| formula | symmetry | case | method | result |
|---|---|---|---|---|
| AgBe2AlS4 | I-4, No. 82 | - | r2SCAN meta-GGA | bulk modulus 85 GPa |
| Ti10Si5Te2 | Ccce, No. 68 | - | r2SCAN meta-GGA | formation energy -0.77 eV/atom |
| NaMg4Al | P-6m2, No. 187 | - | r2SCAN+rVV10 | formation energy 0.08 eV/atom |
| LiCuAl | P3m1, No. 156 | (01-11) surface | DFT (PBEsol) | surface energy 1.14 J/m2 |